Calculated properties

With r2SCAN+SOC, we obtain for electrons in CaV2O6 (C2/m) (remark: The electrons are so heavy that they may hop rather than move in bands, which the calculation assumes) a Seebeck coefficient at 600 K and a carrier concentration of 1e+18 cm⁻³ of -884 μV K⁻¹, a Seebeck coefficient at 600 K and a carrier concentration of 1e+19 cm⁻³ of -686 μV K⁻¹, a Seebeck coefficient at 600 K and a carrier concentration of 1e+20 cm⁻³ of -487 μV K⁻¹ and a Seebeck coefficient at 600 K and a carrier concentration of 1e+21 cm⁻³ of -288 μV K⁻¹.
Calculations on p-type carriers in Ag2CdO4Si (#82) with HSE06+SOC yield a Seebeck coefficient at 600 K and a carrier concentration of 1e+18 cm⁻³ of 611 μV K⁻¹, a Seebeck coefficient at 600 K and a carrier concentration of 1e+19 cm⁻³ of 413 μV K⁻¹, a Seebeck coefficient at 600 K and a carrier concentration of 1e+20 cm⁻³ of 222 μV K⁻¹ and a Seebeck coefficient at 600 K and a carrier concentration of 1e+21 cm⁻³ of 77 μV K⁻¹.
Calculations on electrons in CuRhS2 (R-3m) with r2SCAN+SOC (remark: The undoped crystal's own electrons and holes change the coefficient by 10 μV/K or more up to 10¹⁹ per cm³ at 900 K, and the second set's often at heavier doping and lower temperature too. Those values hang on the gap, and on giving electrons and holes the same relaxation time. r2SCAN usually makes a gap too narrow. HSE06 gives these bands a gap of 1.65 eV) yield a Seebeck coefficient at 600 K and a carrier concentration of 1e+18 cm⁻³ of -612 μV K⁻¹, a Seebeck coefficient at 600 K and a carrier concentration of 1e+19 cm⁻³ of -417 μV K⁻¹, a Seebeck coefficient at 600 K and a carrier concentration of 1e+20 cm⁻³ of -227 μV K⁻¹ and a Seebeck coefficient at 600 K and a carrier concentration of 1e+21 cm⁻³ of -88 μV K⁻¹.
With HSE06+SOC, we obtain for p-type carriers in Ag2HfO6Te (#146) a Seebeck coefficient at 600 K and a carrier concentration of 1e+18 cm⁻³ of 830 μV K⁻¹, a Seebeck coefficient at 600 K and a carrier concentration of 1e+19 cm⁻³ of 632 μV K⁻¹, a Seebeck coefficient at 600 K and a carrier concentration of 1e+20 cm⁻³ of 434 μV K⁻¹ and a Seebeck coefficient at 600 K and a carrier concentration of 1e+21 cm⁻³ of 235 μV K⁻¹.
With HSE06+SOC, we obtain for electrons in the conduction band of Mg3ZnO4 (magnesium zinc oxide) (#166) a Seebeck coefficient at 600 K and a carrier concentration of 1e+18 cm⁻³ of -453 μV K⁻¹, a Seebeck coefficient at 600 K and a carrier concentration of 1e+19 cm⁻³ of -259 μV K⁻¹ and a Seebeck coefficient at 600 K and a carrier concentration of 1e+20 cm⁻³ of -97 μV K⁻¹.
Calculations on p-type carriers in MgO6PdTe (#163) with r2SCAN+SOC yield a Seebeck coefficient at 600 K and a carrier concentration of 1e+18 cm⁻³ of 828 μV K⁻¹, a Seebeck coefficient at 600 K and a carrier concentration of 1e+19 cm⁻³ of 630 μV K⁻¹, a Seebeck coefficient at 600 K and a carrier concentration of 1e+20 cm⁻³ of 431 μV K⁻¹ and a Seebeck coefficient at 600 K and a carrier concentration of 1e+21 cm⁻³ of 231 μV K⁻¹.
With HSE06+SOC, we obtain for electrons in the conduction band of LaInS3 (lanthanum indium sulfide) (#62) a Seebeck coefficient at 600 K and a carrier concentration of 1e+18 cm⁻³ of -574 μV K⁻¹, a Seebeck coefficient at 600 K and a carrier concentration of 1e+19 cm⁻³ of -377 μV K⁻¹, a Seebeck coefficient at 600 K and a carrier concentration of 1e+20 cm⁻³ of -190 μV K⁻¹ and a Seebeck coefficient at 600 K and a carrier concentration of 1e+21 cm⁻³ of -39 μV K⁻¹.
Calculations on p-type carriers in AgIrO8S2 (#12) with r2SCAN+SOC yield a Seebeck coefficient at 600 K and a carrier concentration of 1e+18 cm⁻³ of 784 μV K⁻¹, a Seebeck coefficient at 600 K and a carrier concentration of 1e+19 cm⁻³ of 585 μV K⁻¹, a Seebeck coefficient at 600 K and a carrier concentration of 1e+20 cm⁻³ of 386 μV K⁻¹ and a Seebeck coefficient at 600 K and a carrier concentration of 1e+21 cm⁻³ of 184 μV K⁻¹.
Calculations on holes in Ag2In2TeSe3 (C2) with HSE06+SOC yield a Seebeck coefficient at 600 K and a carrier concentration of 1e+18 cm⁻³ of 571 μV K⁻¹, a Seebeck coefficient at 600 K and a carrier concentration of 1e+19 cm⁻³ of 377 μV K⁻¹, a Seebeck coefficient at 600 K and a carrier concentration of 1e+20 cm⁻³ of 205 μV K⁻¹ and a Seebeck coefficient at 600 K and a carrier concentration of 1e+21 cm⁻³ of 85 μV K⁻¹.
Calculations on electrons in the conduction band of PbAl2S4 (lead aluminum sulfide) (#66) with r2SCAN+SOC yield a Seebeck coefficient at 600 K and a carrier concentration of 1e+18 cm⁻³ of -620 μV K⁻¹, a Seebeck coefficient at 600 K and a carrier concentration of 1e+19 cm⁻³ of -423 μV K⁻¹, a Seebeck coefficient at 600 K and a carrier concentration of 1e+20 cm⁻³ of -230 μV K⁻¹ and a Seebeck coefficient at 600 K and a carrier concentration of 1e+21 cm⁻³ of -80 μV K⁻¹.
Calculations on electrons in Cu2HfSe3 (C2/m) with r2SCAN+SOC (remark: The undoped crystal's own electrons and holes change the coefficient by 10 μV/K or more up to 10¹⁸ per cm³ at 600 K and up to 10¹⁹ at 900 K, and the second set's often at heavier doping and lower temperature too. Those values hang on the gap, and on giving electrons and holes the same relaxation time. r2SCAN usually makes a gap too narrow. HSE06 gives these bands a gap of 1.21 eV) yield a Seebeck coefficient at 600 K and a carrier concentration of 1e+18 cm⁻³ of -585 μV K⁻¹, a Seebeck coefficient at 600 K and a carrier concentration of 1e+19 cm⁻³ of -404 μV K⁻¹, a Seebeck coefficient at 600 K and a carrier concentration of 1e+20 cm⁻³ of -212 μV K⁻¹ and a Seebeck coefficient at 600 K and a carrier concentration of 1e+21 cm⁻³ of -43 μV K⁻¹.
Calculations on p-type carriers in Ba2GeSe4 (#11) with r2SCAN+SOC yield a Seebeck coefficient at 600 K and a carrier concentration of 1e+18 cm⁻³ of 603 μV K⁻¹, a Seebeck coefficient at 600 K and a carrier concentration of 1e+19 cm⁻³ of 406 μV K⁻¹, a Seebeck coefficient at 600 K and a carrier concentration of 1e+20 cm⁻³ of 216 μV K⁻¹ and a Seebeck coefficient at 600 K and a carrier concentration of 1e+21 cm⁻³ of 65 μV K⁻¹.